{"formula": "monoclinic C8H8I4", "sg": "P21/c, #14", "xc": "HSE06+D3(BJ)", "computed band gap [eV]": 3.5}